First-principles data

## Ta_W defect in a free-standing 2H-WSe2 monolayer
dielectric-dependent range-separated hybrid r²SCAN results
remark: a charge is only barely stable
most stable charge with Fermi level in mid gap: -1 e
highest stable charge: 1 e
lowest stable charge: -1 e

## Ta_W with adjacent adsorbed H in monolayer 2H-WS2 without substrate
rev-vdW-DF2 results
most stable charge with Fermi level in mid gap: 0.00 e

## Co_S defect in a free-standing 2H-MoS2 monolayer
dielectric-dependent range-separated hybrid r²SCAN results
most stable charge with Fermi level in mid gap: 0.00 e
highest stable charge: 1 e
lowest stable charge: -1 e